DFT results

- SnGe$_7$Se$_8$ [Cm, No. 8], point defect Bi$_\text{Se}$ (site 6 of 6), substituted fraction x = 1/16: r2SCAN meta-GGA (remark: doubtful: it includes the strain energy of another functional's geometry) substitution energy E$_{sub}$ 1.92 eV
- WGeSi [Fmm2], neutral Ge-on-Si antisite (next to 3 Ge, 2 Si and 5 W), 27-atom cell: DFT (PBE) near-Fermi-level density of states (DOS, window half-width ≈ 0.4 eV) 0.215 states/eV per atom
- B2 TiRu [Pm-3m], neutral Ru vacancy, 32-atom cell, Ru-rich: SevenNet-l3i5 (machine-learned potential) ΔE$_f$ 2.63 eV
- In$_3$GaSe$_2$S$_2$ [Pm, No. 6], point defect Cd$_\text{Ga}$, substituted fraction x = 1/4: DFT (PBE) lattice parameter along the a axis 5.113 Å, lattice constant b 4.043 Å, unit cell dimension c 10.61 Å, avg. dopant–NN distance (4 neighbors) 2.710 Å, volumetric strain based on volume per atom 1.802 %
- MgCdSnGeO$_6$ [R3, No. 146]: DFT (PBE) average electron effective mass 0.23 m₀
- Ba$_3$Ca [P6$_3$/mmc, No. 194], neutral point defect Va$_\text{Ba}$, 24 atoms per supercell: r2SCAN meta-GGA average outward displacement of the defect's nearest neighbors -0.040 Å, largest displacement magnitude among host-lattice atoms 0.274 Å
- Ni$_3$Ag [Pm-3m, No. 221]: DFT (PBEsol) direction-averaged ω$_p$ 5.774 eV, direction-averaged resistivity scaling figure of merit (ρ$_{0λ}$) 6.601 10⁻¹⁶ Ω m², ΔE$_{mix}$ vs. Fm-3m Ni and Fm-3m Ag 221.9 meV/atom, Poisson's ratio (Voigt–Reuss–Hill average) 0.316, longitudinal wave velocity of the polycrystalline aggregate 5.462 km s⁻¹, speed of sound (shear waves, polycrystal) 2.833 km s⁻¹
- Li$_4$Ag$_2$InBi [R3m, No. 160]: MACE-MPA-0 (machine-learned potential) lowest ω$_{opt}$(Γ) (< 0 if imaginary) 36.99 cm-1
- LaCuO$_3$ (11-20) surface [R-3c, No. 167], d$_{slab}$ = 5.5 Å: DFT-LDA near-Fermi-level density of states (DOS, window half-width ≈ 0.2 eV) 0.567 states/eV per atom
- NbP [I4$_1$md, No. 109]: PET-OMat-S (machine-learned potential) formation enthalpy -0.98 eV/atom
- Li$_2$TaNbO$_6$ [R3, No. 146], point defect As$_\text{O}$ (site 1 of 2), substituted fraction x = 1/24: HSE06@PBE calculated maximum gap around the Fermi energy 1.887 eV, calculated energy of the lowest unoccupied state relative to the highest occupied state 1.568 eV, total spin moment per cell 1 μ_B, largest atomic spin magnetic moment 0.232 μ_B
- quartz-type GeO$_2$, point defect Ga$_\text{Ge}$, 16.7% Ga-doped: r2SCAN meta-GGA lattice parameter along the a axis 5.014 Å, unit cell dimension c 5.590 Å, avg. dopant–NN distance (4 neighbors) 1.837 Å, volumetric strain based on volume per atom -0.088 %
- InGaAl4N6 [P3m1, No. 156], neutral nitrogen vacancy (site 1 of 6), 36-atom supercell: LAK largest atomic spin magnetic moment 0.096 μ_B
- Mg$_2$ZnO$_3$ [I4/mmm, No. 139]: rigid-ion Morse (force field) atomic volume 9.4 A^3/atom
- B2 CoTi (110) surface, d$_{slab}$ = 12.7 Å: PET-OMat-S (machine-learned potential) surface energy σ 1.71 J/m^2
- Hf2ZrCN2 [Imm2], neutral Hf vacancy (site 2 of 2), under -1% of biaxial strain in the (001) plane (on the ordered crystal's own axes), 30-atom cell: DFT-LDA average outward displacement of the defect's nearest neighbors 0.109 Å, largest displacement magnitude among host-lattice atoms 0.127 Å
- In$_3$Ga$_2$AlN$_6$ [Cm, No. 8], neutral point defect Va$_\text{Ga}$ (site 2 of 2), 36 atoms per supercell: r2SCAN meta-GGA average outward displacement of the defect's nearest neighbors 0.268 Å, largest displacement magnitude among host-lattice atoms 0.314 Å
- SnGeSi2O8 [Imm2]: TPSS (remark: doubtful: it includes the strain energy of another functional's geometry) formation enthalpy -2.14 eV/atom
- TiO$_2$(B), (100) surface plane, d$_{slab}$ = 11.7 Å: PET-OMat-S (machine-learned potential) surface energy σ 0.69 J/m^2 [expt.: TiO2 (rutile, P42/mnm): mean surface energy 2.2 J/m² (surface enthalpy)]
- high-temperature tetragonal NbPO$_5$, neutral point defect Va$_\text{O}$ (next to 1 Nb), 28 atoms per supercell: DFT (PBE) total spin moment per cell 2 μ_B, largest atomic spin magnetic moment 1.330 μ_B
- NbSiAs [P4/nmm], Ta substituting for Nb, 1 in 8: r2SCAN+rVV10 near-Fermi-level density of states (DOS, window half-width ≈ 0.4 eV) 0.223 states/eV per atom
- TaNbN [P31m, No. 157], neutral point defect Va$_\text{Ta}$, 27 atoms per supercell: r2SCAN meta-GGA average outward displacement of the defect's nearest neighbors 0.053 Å, largest displacement magnitude among host-lattice atoms 0.156 Å
- pyrite-type AuSb$_2$ (001) surface, d$_{slab}$ = 13.3 Å: PBE+D4 WF 4.39 eV
- In$_2$GaAsSb$_2$ (010) surface [Imm2, No. 44], d$_{slab}$ = 13.3 Å: r2SCAN meta-GGA surface energy σ 0.48 J/m^2